First-principles data

| Formula | Symmetry | Case | Theory | Remark | Result |
|---|---|---|---|---|---|
| AgCdSb | F-43m | r2SCAN structure | PBEsol + Boltzmann transport with a constant mean free path | the same calculation in r2SCAN missed its lab check; without dispersion, so weakly bound layers or chains may lie too far apart; the mean Hall coefficient's sign depends on the scattering that is assumed | ordinary low-field Hall coefficient R$_{H}$ at 295 K (negative for electrons) 0.715 ×10⁻¹⁰ m³/C |
| Cl⁻ + MoO$_{2}$Cl·py channel in gas-phase DEA to the pyridine adduct MoO$_{2}$Cl$_{2}$·py | - | py: pyridine | PBE0-D3(BJ)//ωB97X-D3(BJ) | not checked against measurements | thermodynamic energy threshold E$_{thr}$ at 0 K -0.27 eV |
| BHBr + H channel of gas-phase BH$_{2}$Br dissociation | - | - | CCSD(T)//ωB97X-D3(BJ) | not checked against measurements | 0 K bond dissociation energy 4.42 eV |
| electron-impact ion-pair formation from gas-phase IF$_{3}$ giving IF$_{2}$⁺ and F⁻ | - | - | PBE0-D3(BJ)//ωB97X-D3(BJ) | not checked against measurements | thermodynamic energy threshold E$_{thr}$ at 0 K 9.61 eV |
| heavily doped Si (Fd-3m) with C substituting for 0.463% of the host atoms (2.3×10²⁰ cm⁻³) | - | periodically repeated neutral dopants, lattice constants fixed at the undoped r2SCAN values | DFT-r2SCAN | - | average relative change in lattice parameter for an unconstrained cell -0.190 %; fractional lattice constant change divided by dopant number density -8.29 Å3 |
| elementary step HBr* → Br* + H* on N/Mo(110) (N precoverage 8.0 nm⁻²) | - | A = 1.12 nm² | RPBE//rev-vdW-DF2 | the layer rearranges into a higher form than its reference, and a lower one may exist; the barrier may be far too high, as the top wasn't joined to the reactant; any barrier to entering the layer is left out; no saddle, as the path falls straight to the products | E$_{max}$(proposed path) − E(gas-phase reactant) 0.80 eV |
| gas-phase reaction ZrCl2(OH)2 → ZrCl2(OH) + OH | - | - | CCSD(T)//PBE0-D3(BJ) | not checked against measurements | reaction enthalpy for bond cleavage at 298 K 522.9 kJ mol⁻¹ |
| surface reaction SiH$_{3}$Cl_ad → SiH$_{3}$_ad + Cl_ad on Si-terminated MoSi$_{2}$(112) (tetragonal phase) in the presence of 12.1 coadsorbed O per nm² | - | A = 1.24 nm² | optB88-vdW//rev-vdW-DF2 | the same calculation in rev-vdW-DF2 missed its lab check on clean surfaces' barriers; the layer has a lower arrangement that the search missed; the surface itself rearranges; may include a further rebuilding of the surface; it binds differently on the clean surface | difference in gas-referenced transition-state energy between the covered and clean surfaces (covered − clean) 0.57 eV |
| the gas-phase dissociative ionization e⁻ + ZrHCl → ZrCl + H⁺ + 2 e⁻ | - | - | r2SCAN-D4//ωB97X-D3(BJ) | not checked against measurements; a ground state's spin is unsure | thermodynamic energy threshold E$_{thr}$ at 0 K 16.57 eV |
| dissociative electron ionisation of an isolated CF$_{3}$OCF=CF$_{2}$ molecule into F⁺, neutral CF$_{2}$OCFCF$_{2}$ and 2 outgoing electrons | - | parent molecule: perfluoro(methyl vinyl ether) | B2GP-PLYP-D3(BJ)//ωB97X-D3(BJ) | this method's mean absolute error is over its lab check's limit | thermodynamic energy threshold E$_{thr}$ at 0 K 22.69 eV |
| wurtzite-structure AlN with 33.3% of its cation sites occupied by Sc | - | (0001) film, equibiaxial strain +1%, one SQS realization, cell contents Al$_{32}$Sc$_{16}$N$_{48}$ | r2SCAN+rVV10 | not checked against measurements | unit-cell dimension a 3.294 Å; c 4.929 Å |
| SiHCl$_{2}$* on Si-terminated CoSi$_{2}$(111) | - | - | optB88-vdW//rev-vdW-DF2 | the same calculation in rev-vdW-DF2 missed its lab check | formation energy relative to HCl(g), SiH$_{4}$(g) and H$_{2}$(g) -2.65 eV |
| amorphous In-Ga-Zn-O (In:Ga:Zn = 3:1:2) | - | O atom (bonded to 3 In and 1 Ga; 3.32 Å from the defect) at interstitial H (charge +1; as a hydroxyl; nearest metals In at 2.6 Å, In at 2.6 Å, In at 2.7 Å, Ga at 2.8 Å and Ga at 2.9 Å) | DFT-r2SCAN | not checked against measurements; a learned potential made the glass; without the cell's charged background, about 0.2 eV higher per unit of positive charge; with the core hole its sign may differ | O 1s XPS binding energy shift (initial-state approximation) referenced to the mean of all O sites in the defect-free film 0.36 eV; initial-state O 1s core-level binding energy shift relative to the same atom in the defect-free structure -0.15 eV |
| BaNi$_{2}$P$_{4}$ | #139 | relaxed using the r2SCAN functional | DFT-r2SCAN | - | average Fermi velocity 5.18 ×10⁵ m/s |
| a 3-atom Ag cluster on Ru(0001) | - | unreacted with the surface | DFT-PBEsol | the same calculation in r2SCAN+rVV10 missed its lab check; the heaped form may be barely stable, or a saddle | energy of the heaped or upright form less the flat-lying form 1.40 eV |
| N$_{2}$H$_{4}$-based thermal ALD of iridium from [Ir(η⁵-C5H5)(1,5-COD)] on Ir(111) | - | doses: 10 Pa for 2 s then 100 Pa for 10 s, with 5 s purges, cod: 1,5-cyclooctadiene | a mean-field microkinetic model on optB88-vdW//rev-vdW-DF2 (worse than guessing on published processes) | this model missed its lab check; the model has no sink for the precursor's carbon, so any that stays limits growth; no growth of Ir; that may be false, as this functional puts deposition too far uphill | net Ir GPC at 100 °C 0.00 atoms/nm² |